{"compound": "Ti(NMe2)4 adsorbed on a free monolayer of h-BN", "system": "coverage 0.74 per nm², intact", "method": "r2SCAN+rVV10", "shortest nonbonded distance from adsorbate H to surface B [Å]": 2.73, "largest change in Ti-N bond length on adsorption [Å]": -0.016}